Calculated properties

PBEsol ΔSCF on HSE06 geometries run on SiO₂/Si(110), Si atom (bonded to 3 O at 1.62 to 1.65 Å and 1 Si at 2.43 Å; 1.4 Å from the defect's centre; 4.4 Å into the amorphous SiO2 from the interface) at an O vacancy (charge 0; 3.4 Å into the amorphous SiO2 from the interface) in a stack (remark: atoms' shifts narrowly missed their lab check; one small model of the interface; the frozen core made Si's shifts 12% too large in test molecules) finished: core-level Si 2p binding-energy shift (relative to the same atom without the defect) = -0.59 eV, initial-state part of the Si 2p shift (relative to the same atom without the defect) = -0.11 eV, final-state (screening) part of the Si 2p shift (relative to the same atom without the defect) = -0.48 eV